Crystal & Case & Functional & Remark & Result \\
\hline
S on N's site with added H near the interface of SiO2 on the polar faces of GaN & at a depth of 3.9 Å in GaN, measured from interface 1 between its Ga face (0001) and SiO$_2$ & hybrid DFT (HSE06) & one site in one model; this method missed its lab check & transition level above valence band of GaN (+2/0) 2.63 eV \\
interstitial H near the interface of Si$_3$N$_4$ on the polar faces of GaN & 2.3 Å from interface 1 on the GaN side, Ga-polar GaN(0001)/Si$_3$N$_4$, bound to 1 N in the +1 charge state and 2 Ga in the -1 state & hybrid DFT (HSE06) & one site in one model; one charge is only metastable; this method missed its lab check & transition level above valence band of GaN (+1/0) 3.76 eV; transition level below conduction band of GaN (+1/0) -0.55 eV; transition level above valence band of amorphous Si3N4 (+1/0) 3.22 eV; transition level below conduction band of amorphous Si3N4 (+1/0) 1.23 eV \\
interstitial H near the interface of Al2SiO5 on GaN(0001) & 2.3 Å into the amorphous Al2SiO5 from interface 2, the N face, (000-1), of GaN against Al2SiO5, bonded to 2 O at charge +1, bonded to 1 Al at charge -1 & HISS & one site in one model; a metastable level in HSE06; the H stays a proton, with its electrons on the stack's own atoms; the same calculation in HSE06 missed its lab check & transition level above valence band of GaN (0/-1) 1.37 eV \\
interfacial N-vacancy–H complex in the coherently strained Al$_{0.25}$Ga$_{0.75}$N/GaN(0001) heterostructure & 1.0 Å into the Al0.25Ga0.75N from interface 1, the Ga face, (0001), of GaN against Al0.25Ga0.75N & HISS & one site in one model; a metastable level in HSE06; the same calculation in HSE06 missed its lab check & transition level above valence band of GaN (+1/0) 2.60 eV \\
an O vacancy with added H near the interface of Al2O3 on GaN(0001) & 1.1 Å into the amorphous Al2O3 from interface 2, the N face, (000-1), of GaN against Al2O3 & TASK & one site in one model; one charge is only metastable; the passivant doesn't stay bonded at the defect; includes a wider rearrangement of the stack; its depth differs with its charge; the same calculation in HSE06 missed its lab check & transition level above valence band of GaN (+2/+1) -0.26 eV; transition level above valence band of GaN (+1/0) 3.23 eV \\
an N vacancy near the interface of pseudomorphic Al0.5Ga0.5N on GaN(0001) & 3.5 Å into the Al0.5Ga0.5N from interface 1, the Ga face, (0001), of GaN against Al0.5Ga0.5N, at a site bonded to 2 Al + 2 Ga & TASK & one site in one model; the same calculation in HSE06 missed its lab check & transition level above valence band of GaN (+3/+1) 0.15 eV; transition level above valence band of GaN (+1/0) 2.90 eV \\